formula & space group & theory & density of states within about 0.2 eV of the Fermi level [states/eV per atom] & mean Fermi velocity [10⁵ m/s] \\
\hline
VRh$_2$Ni & P4/mmm & r2SCAN & 0.945 & 2.740 \\